DFT results

With r2SCAN with the gap of HSE06, with independent particles, we obtain for Hf3TiNi4Ge4 (space group P-43m) (gap: HSE06, wavelength: 365, period: 100, width: 30, height: 130) a film's refractive index n at 365 nm of 4.02 and a film's extinction coefficient k at 365 nm of 2.49.
Calculations on the (213̄1) face of iron cobalt silicide (FeCoSi₂) (space group R3) with DFT (r2SCAN) yield a surface energy of 2.33 J/m².